* m-HfO2, pair made of C replacing O and F replacing O (CO–FO): DFT (r2SCAN) metastable transition level ε(+4/+3) measured from the VBM 1.79 eV, metastable transition level ε(+3/+2) measured from the VBM 1.74 eV, metastable transition level ε(+2/+1) measured from the VBM 2.26 eV, metastable transition level ε(+1/0) measured from the VBM 1.77 eV, metastable transition level ε(0/-1) measured from the VBM 1.85 eV